PbBi (#187) was studied in DFT (r2SCAN), where its net moment equals 0.00 μB/atom.

Within DFT (r2SCAN), RbGeCl3 (#160) is found to have a net moment of 0.00 μB/atom.

TlPbBi2 (#123) was studied in DFT (r2SCAN), where its net moment equals 0.00 μB/atom.

KPdF3 (#167) was studied in DFT (r2SCAN), where its net moment equals 0.00 μB/atom.

KMoO3 (#221) was studied in DFT (r2SCAN) (remark: the magnetic order is undecided), where its net moment equals 0.03 μB/atom.